Within r2SCAN+rVV10, a surface Si atom (bonded to Si and 2 Ge, and to F of the adsorbate; 3.3 Å below the adsorbate-free surface's top heavy atom) beside reacted NF3 (split into FN (on Ge and Si), F (on Si) and F (on Ge)) on (2×1)-reconstructed Si0.5Ge0.5(100) with each dimer atom capped by a single Cl (areal coverage of 0.82 per square nanometer) (remark: one random arrangement of the alloy; other products may be lower) is found to have a d_Si-Si of 2.34 angstrom, a minimum bond distance r_min(Si–Ge) of 2.36 angstrom, a longest Si-Ge bond distance of 2.40 angstrom and a length of the Si-F bond to the adsorbed species of 1.63 angstrom.
C at the coincidence interface of Ru(0001) with TiN(001) (one solute atom per 1.01 nm², matched at 16:11 surface cells, rotated by 4.3°, TiN strained by 3.1% and -0.2%) was studied in r2SCAN (remark: this method missed its lab check; an idealized interface, with no sites tried inside the TiN), where its Rice-Wang change in work of separation per solute atom, solute on the Ru fracture surface (negative if embrittling) equals -0.74 eV.
CuBe (Pm-3m) (tensile loading in the [111] direction, uniaxial stress state) was studied in r2SCAN, where its [1-10] lateral strain at a longitudinal tensile strain of 1% equals -0.2 %, its [1-10] lateral strain at a longitudinal tensile strain of 2.5% equals -0.4 %, its [1-10] lateral strain at a longitudinal tensile strain of 5% equals -0.8 %, its [1-10] lateral strain at a longitudinal tensile strain of 7.5% equals -1.2 % and its [1-10] lateral strain at a longitudinal tensile strain of 10% equals -1.7 %.
Ru at the coherent Σ3 (112)[1-10] twin STGB of W (bcc) (1.36 solute atoms/nm²) was studied in PBEsol (remark: the same calculation in r2SCAN missed its lab check), where its min. E_seg, E(most stable segregation site) − E(most stable site in bulk W) equals -0.59 eV.
Within r2SCAN+rVV10, the Mo/o-Hf0.5Zr0.5O2/Mo stack in short circuit ((001)-oriented Pca2_1 film, (110)-oriented metal) (8 cation planes thick, ordered alloy, bcc Mo strained to fit the film, abrupt single-domain model, polarization counted from cubic fluorite, with Mo in place of all the outermost cations and 1 O added for each outermost cation at its top interface, polarized toward the top interface) (remark: not checked against measurements) is found to have an out-of-plane polarization at the film center normalized to the bulk value of 110 %.
Within HISS, interstitial O in β-Ga2O3 (spin state with total moment 0 μB for defect charge 0 and 1 μB for defect charge -1, metastable form of the defect at charge 0) (remark: a lower electronic state was found; one charge is never the lowest (negative U); one vibration describes it poorly; such barriers missed their lab check, and real ones can be far lower) is found to have a height of the crossing point above the initial-state minimum in the configuration coordinate diagram, electron capture at q = 0 of 0.90 eV.
A Zn atom (bonded to 4 O at 1.95 to 2.06 Å; 2.6 Å from the defect's centre; 1.8 Å into the amorphous InGaZn4O7 from the interface) at an O vacancy (charge +2; 0.6 Å into the amorphous InGaZn4O7 from the interface) in a stack of a-HfO2 on a-InGaZn4O7 was studied in HSE06 ΔSCF (remark: atoms' shifts narrowly missed their lab check; one small model of the interface; includes a wider rearrangement of the stack), where its Zn 2p chemical shift relative to the same atom in the absence of the defect equals 0.31 eV.
Within ωB97M-V//r2SCAN+rVV10, atomic N on Br/Si(100)-(2×1) with a single Br bonded to every dimer atom (surface concentration 0.85E14 cm-2) (remark: not checked against measurements; distant slab atoms move, so it may depend on the cell's size; a bond of the surface opens) is found to have a ΔE_ads (negative means binding) of -4.54 eV and an adsorption energy relative to ½ N2 of 0.47 eV.
Within HSE06, Ca on Ga's site next to Mg on Ga's site in wurtzite GaN (P63mc) (in its lowest form at each charge) (remark: the pair may not be bound; not checked against measurements) is found to have a minimum eigenvalue of the elastic dipole tensor P(q = -2), electron chemical potential at the VBM (positive for a defect that expands the host) of 16.8 eV, an intermediate principal value of the elastic dipole tensor (positive = expansive) for charge state -2, Fermi level at the VBM of 18.8 eV and a most positive principal value of the elastic dipole tensor for charge state -2, Fermi level pinned at the VBM (positive for an expansive defect) of 19.0 eV.
Within LC-ωPBE-D3(BJ)/SMD//B3LYP-D4, hydrolysis of the Ge–Si bond in the SiGe cluster model GeH2(SiH3)-SiH3 by H2O in aqueous solution (adduct-free direct route in pure H₂O, 4 explicit waters in addition to the reactants) (remark: this method missed its lab check; in ωB97M-V/SMD it lies below a neighboring minimum, so is no barrier from that side) is found to have a G(TS2) − G(separated reactants) for Ge–O bond breaking with H transfer at 25 °C of 185.6 kJ/mol.
Within G0W0@ωB97X-D3(BJ)//ωB97X-D3(BJ), gaseous Mo(EtCp)(NO) (name: (ethylcyclopentadienyl)(nitrosyl)molybdenum) (remark: not checked against measurements; a ground state's spin is unsure) is found to have a binding energy of occupied level 1 counted down from the HOMO, degenerate levels counted once of 6.5 eV, a binding energy of occupied level 2 counted down from the HOMO, degenerate levels counted once of 7.2 eV, a binding energy of occupied level 3 counted down from the HOMO, degenerate levels counted once of 7.6 eV, a binding energy of occupied level 4 counted down from the HOMO, degenerate levels counted once of 7.7 eV, a binding energy of occupied level 5 counted down from the HOMO, degenerate levels counted once of 7.9 eV and a binding energy of occupied level 6 counted down from the HOMO, degenerate levels counted once of 9.2 eV.
Within harmonic transition-state theory on r2SCAN+rVV10//rev-vdW-DF2, the splitting of surface-bound Ta(CH3)2(NH3)Cl2 into surface-bound Ta(CH3)(NH3)Cl2 and CH3 on the nitrogen-terminated (10-11) face of the epsilon phase of TaN (remark: the same calculation in rev-vdW-DF2 missed its lab check on barriers) is found to have a common logarithm of the rate constant of the back reaction in s⁻¹ per site, at 300 °C and unit coverages of -1.0.
Within rev-vdW-DF2, the reaction Al(N(CH3)2)(dmap)* → Al(N(CH3)2)* + dmap* on Al/Cu-terminated θ-CuAl2(101) (dmap: 1-dimethylamino-2-propoxide) (remark: DFT didn't follow the whole path) is found to have an Al-N bond length in the transition state (breaking bond) of 3.09 angstrom, a ν‡ (magnitude of the imaginary frequency, fixed slab) of 49 cm-1, a q_ads(TS), net Bader charge of -0.32 e and a ZPE correction to the forward barrier of -0.08 eV.
One impact of a neutral 50 eV Ar atom on amorphous SiO2 with a free OH surface concentration of 1.4 × 10¹⁴ cm⁻² (incident 30° off normal, on a line 1.65 Å from O 0.6 Å below the top and 1.90 Å from Si 1.2 Å below the top, slab at 0 K) was studied in r2SCAN molecular dynamics (remark: not checked against measurements; one trajectory, not a mean; a learned potential made the glass), where its number of unrestored bonds in the slab between the remaining atoms, after relaxing equals 2 and its number of bonds newly made in the slab between the atoms left, after relaxation equals 2.
Within TASK on r2SCAN+rVV10 geometries, 2H-MoSe2 (P63/mmc) with Cl on 1.56% of the Se sites (5.0×10²⁰ cm⁻³) (bulk layered crystal, periodic array of neutral dopants, at the undoped r2SCAN+rVV10 lattice, site symmetry 3m, no spin-orbit coupling) (remark: not checked against measurements; another form is close in energy, and other methods may prefer it; its carriers are neither clearly free nor bound; the conduction band edge is ill-defined) is found to have a shift on doping of the fourth-lowest level into which the conduction band edge splits (majority spin) of 0.069 eV and a spectral weight of the fourth-lowest level into which the conduction band edge splits (majority spin) of 12 %.
Within HSE06 ΔSCF on r2SCAN+rVV10 geometries, an I atom (in H2ISi; bonded to Si) of reacted SiH2I2 (split into H2ISi (on O) and I (on In)) on C-type (bixbyite) In2O3(111) without adsorbates (areal coverage of 0.56 per square nanometer) (remark: its lab check passed, but had no case like this; other products may be lower) is found to have a BE(I 3d5/2) relative to E_vac of the surface prior to adsorption (single-line experimental calibration) of 626.17 eV.
Within binary-encounter-Bethe (BEB) theory on G0W0 levels//ωB97X-D3(BJ), gaseous FeF2(CO)3 (name: tricarbonyldifluoroiron) (remark: not checked against measurements) is found to have a total electron-impact ionization cross section at 10 eV of 0.0412 Å², a total electron-impact ionization cross section at 12 eV of 0.167 Å², a total electron-impact ionization cross section at 15 eV of 0.871 Å², a total electron-impact ionization cross section at 20 eV of 3.03 Å², a total electron-impact ionization cross section at 30 eV of 7.51 Å² and a total electron-impact ionization cross section at 50 eV of 12.2 Å².
A surface Zn atom (bonded to 3 O, and to C of the adsorbate; level with the adsorbate-free surface's top heavy atom) beside the adsorbed product of the step AlMe3 → AlMe2* + Me* on bare wurtzite ZnO(10-10) (coverage 0.75 per nm²) was studied in HSE06 ΔSCF on r2SCAN+rVV10 geometries (remark: its lab check passed, but had no case like this; the product may have lower forms), where its Zn 2p3/2 binding energy shift relative to the substrate peak equals 0.86 eV.
Within optB86b-vdW on r2SCAN geometries, Na diffusion via vacancies in VN (P-6m2) (occupying the V lattice site, associated with a missing V atom) (remark: not checked against measurements; a structure wasn't relaxed in its final electronic state; activation energies built on it missed their lab check) is found to have a migration barrier within the (001) plane of 2.63 eV, an Em (3D), upper bound of 3.02 eV and a highest saddle-point energy for solute jumps, relative to the most stable solute–vacancy pair of 0.53 eV.
A Ge substitutional on Al in Ga7AlAs8 (F-43m) (chemically ordered alloy) was studied in r2SCAN with HSE06 band edges + a hydrogenic model with r2SCAN's band mass (remark: spin-orbit coupling matters here, and is left out; this method missed its lab check), where its (+1/0) defect level above the top of the valence band equals 1.48 eV and its donor ionization energy (+1/0) equals 0.01 eV.
a shorted capacitor of wurtzite AlN (0001) between Pt(111) electrodes (8 cation planes thick, fcc Pt strained to fit the film, abrupt single-domain model, with 1/3 H added for each outermost cation at its top interface, polarized away from the top interface) was studied in PBEsol with a finer k-mesh on r2SCAN+rVV10 geometries (remark: the same calculation in HSE06 missed its lab check; an electrode reconstructed), where its electron barrier height for polarization directed away from the interface equals 2.90 eV, its EC − EF at the interface that the polarisation points towards equals 2.99 eV, its hole SBH at the interface on the tail side of the polarization vector equals 1.33 eV and its hole injection barrier at the electrode to which the polarization points equals 1.24 eV.
an additional ruthenium atom in the amorphous MgAl2O4 matrix (total charge 0, sample mean over the set of cells) was studied in HSE06 on r2SCAN geometries (remark: not checked against measurements; a learned potential made the glass; an electronic state is unsure), where its activation barrier for moving 10 Å from the ground-state site equals 3.09 eV.
Within r2SCAN+rVV10, CuInP2Se6 monolayer, CuInP2S6 structure type (at +4% biaxial strain, uniform polarization reversal at fixed lattice, starting with the dipole pointing up, s is the path length over all atoms) (remark: not checked against measurements) is found to have an out-of-plane displacement of the mobile cation from the layer midplane, positive upward, at s = 0.39 Å of 1.06 angstrom, an out-of-plane displacement of the mobile cation from the layer midplane, positive upward, at s = 0.76 Å of 0.78 angstrom, an out-of-plane displacement of the mobile cation from the layer midplane, positive upward, at s = 1.28 Å of 0.45 angstrom, an out-of-plane displacement of the mobile cation from the layer midplane, positive upward, at s = 1.63 Å of 0.32 angstrom, an out-of-plane displacement of the mobile cation from the layer midplane, positive upward, at s = 2.07 Å of 0.17 angstrom and an out-of-plane displacement of the mobile cation from the layer midplane, positive upward, at s = 2.48 Å of 0.00 angstrom.
Within r2SCAN, a Ru substitutional on Zn in MgZn3Se4 (P-43m) (chemically ordered alloy) is found to have a shortest Ru–Se separation, defect charge +2 of 2.38 angstrom, a Ru dopant offset from the lattice site at q = +2 of 0.02 angstrom, a shortest Ru–Se separation, defect charge +1 of 2.43 angstrom, a Ru dopant offset from the lattice site at q = +1 of 0.08 angstrom, a shortest Ru–Se separation, defect charge 0 of 2.56 angstrom and a Ru dopant offset from the lattice site at q = 0 of 0.01 angstrom.
the gas-phase ligand-exchange reaction Sc(N(CH3)2)3 + Si2H6 → ScH(N(CH3)2)2 + CH3N(CH3)SiH2SiH3 was studied in transition-state theory with Eckart tunneling on PW6B95-D3(BJ)//ωB97X-D3(BJ) (remark: not checked against measurements; overstated, as the saddle lies below the reactants), where its log10 rate constant (cm3 molecule-1 s-1, 100 °C, high-P limit) equals -16.6, its log10 rate constant (cm3 molecule-1 s-1, 200 °C, high-P limit) equals -14.7, its log10 rate constant (cm3 molecule-1 s-1, 300 °C, high-P limit) equals -13.6 and its log10 rate constant (cm3 molecule-1 s-1, 400 °C, high-P limit) equals -13.1.
Within ωB97M-V/C-PCM//B3LYP-D4, the aqueous reaction NH2OH + Ge(OH)(SiH3)3 → Ge(OH)(ONH2)(SiH3)2 + SiH4 (undissociated molecules at 1 mol/L in pure water, no explicit solvent) (remark: checked against only a few measurements) is found to have a Gibbs free energy change for the reaction at 25 °C of -20.8 kJ/mol.
Within rev-vdW-DF2, an ordered monolayer of the phosphonic acid C6H2F5O3P (R-PO(OH)2 → RPO3H* + ½ H2, R = pentafluorophenyl) on adsorbate-free Ta(110) surface (remark: this kind of calculation missed its lab check) is found to have a most stable coverage by energy per molecule (among 3.26, 3.72 and 4.35) of 3.26 molecules/nm².
hydrogen interstitial close to the amorphous Al2O3/amorphous SiO2 interface (amorphous SiO2 layer, 3.6 Å away from interface 1, bonded to 1 oxygen when the charge is +1 and to 1 silicon when it is -1) was studied in TASK (remark: one site in one model; a metastable level in HSE06; its depth differs with its charge; the same calculation in HSE06 missed its lab check), where its trap energy ET − EV for the +1/0 transition, with respect to the a-Al2O3 valence band equals 4.53 eV and its trap energy ET − EV for the 0/-1 transition, with respect to the a-Al2O3 valence band equals 2.03 eV.
Within transition-state theory on r2SCAN+rVV10 with PBEsol's prefactor, a single Sb atom adsorbed at an A-type, square-microfaceted step of Rh(111) (remark: this method missed its lab check on barriers; the slab's magnetism may be an artefact) is found to have a hopping rate per path along the step edge, at its foot, at 25 °C of 1200 s⁻¹, a hopping rate per path along the step edge, at its foot, at 100 °C of 93000 s⁻¹, a hopping rate per path along the step edge, at its foot, at 250 °C of 1.3e+07 s⁻¹ and a hopping rate per path along the step edge, at its foot, at 400 °C of 2e+08 s⁻¹.
Within r2SCAN, an In atom (neighbours O at 2.09 and 2.14 Å; H at 2.02 Å; nearest metal Zn at 3.24 Å; 1.59 Å from the defect) with the most spin in its sphere at an O vacancy holding one H (charge 0; as H on metal; the missing O was bonded to 2 In and 2 Zn; nearest metals In at 1.6 Å, In at 2.1 Å, Zn at 2.3 Å, Zn at 3.1 Å and Zn at 3.5 Å) in amorphous In-Ga-Zn oxide (In:Ga:Zn = 5:1:6) (remark: a learned potential made the glass; it may ionize in a larger cell; this form is never the stable one in HSE06) is found to have a l = 0 component of the spin population in the atom's PAW augmentation sphere of 0.219 electrons, a p spin population ρp inside the atom's PAW sphere of 0.087 electrons and a d-orbital spin population in the atom's PAW sphere of -0.005 electrons.
Within PBEsol on rescaled r2SCAN geometries, S bound to the Ti vacancy in TiSi2 (Cmcm) (S coordinated by 8 Si, vacancy formation energy included, S referenced to S2 gas and removed Ti to elemental Ti) (remark: not checked against measurements) is found to have a solution energy without ZPE correction of 3.58 eV and a ZPE-corrected solution energy (ZPE from r2SCAN) of 3.60 eV.
Within r2SCAN (VASP), Sn on Ag's site at the coherent twin boundary on (111) in Ag (Fm-3m) (remark: not checked against measurements) is found to have an E_seg at the site nearest the fault plane, negative for binding of -0.025 eV.